Calculated properties

Sn3C5 (space group P-43m, cubic)
functional: LDA
electronic DOS g(E_F): 0.061 states/eV per atom

La2TiBiO6 (space group P4/mmm, tetragonal), at 5 GPa
functional: r²SCAN+rVV10
electronic DOS g(E_F): 0.435 states/eV per atom

MoReTe4 (space group P-6m2, hexagonal), at 1.5 GPa
functional: LDA
remark: doubtful: the k-mesh, or the interpolation on it, may be too coarse
electronic DOS g(E_F): 0.678 states/eV per atom

Cu5As (space group R32, rhombohedral)
functional: GGA-PBEsol
electronic DOS g(E_F): 0.336 states/eV per atom

CaF2-type CoSi2
functional: PW91
electronic DOS g(E_F): 0.355 states/eV per atom
average Fermi velocity: 7.362 10⁵ m/s

CoTe (space group P63/mmc, hexagonal), -1.5% biaxial strain in the (0001) plane
functional: PBE+SOC
electronic DOS g(E_F): 0.795 states/eV per atom

SnGe (space group P63mc, hexagonal)
functional: GGA-PBEsol
electronic DOS g(E_F): 0.026 states/eV per atom
modulus of rigidity (Hill average): 31.90 GPa
Young's modulus E in the Hill approximation: 79.73 GPa
elastic stiffness constant C11: 100.0 GPa
elastic stiffness constant C12: 34.83 GPa
elastic stiffness constant C13: 22.73 GPa

ZrVSi2 (space group Cmmm, orthorhombic)
functional: GGA-PBEsol
electronic DOS g(E_F): 0.537 states/eV per atom
average Fermi velocity: 3.856 10⁵ m/s

Ti2Fe4SnC (space group P4/mmm, tetragonal)
functional: GGA-PBE
electronic DOS g(E_F): 0.224 states/eV per atom

WReO6 (space group P4/mmm, tetragonal), at 3 GPa
functional: r²SCAN
electronic DOS g(E_F): 0.166 states/eV per atom

Cd3S2Se (space group P-3m1, trigonal), +1.5% biaxial strain in the (10-10) plane, other dimensions held
functional: PBEsol+SOC
electronic DOS g(E_F): 0.097 states/eV per atom

WPb2 (space group P6422, hexagonal)
functional: WC
electronic DOS g(E_F): 0.828 states/eV per atom

rock-salt InN (space group Fm-3m), +2.25% shear strain between [110] and [001]
functional: GGA-PBEsol
electronic DOS g(E_F): 0.005 states/eV per atom
energy difference ΔE with respect to the unstrained lattice: 2.463 meV atom⁻¹
τ: 2.808 GPa

InZnH3 (space group Pm-3m)
functional: LDA
electronic DOS g(E_F): 0.204 states/eV per atom

BaSrNb2O6 (space group P4/mmm, tetragonal), -2.25% biaxial strain in the (001) plane, other dimensions held
functional: GGA-PBEsol
electronic DOS g(E_F): 0.249 states/eV per atom
average in-plane stress (tensile positive): -11.70 GPa

VRuO4 (space group Cmmm, orthorhombic)
functional: LDA
electronic DOS g(E_F): 0.643 states/eV per atom